{"compound": "Zn2In2Se5", "space_group": "Pc", "method": "r²SCAN+rVV10", "E_form [eV per atom]": -0.75}
{"compound": "Bi2Mg8Te5", "space_group": "C2", "method": "r²SCAN+rVV10", "E_form [eV per atom]": -0.75}
{"compound": "HfSnWSe6", "space_group": "P1", "method": "r²SCAN+rVV10", "E_form [eV per atom]": -0.83}
{"compound": "Gd3Lu5O12", "space_group": "R-3", "method": "DFT-r2SCAN", "E_form [eV per atom]": -3.80}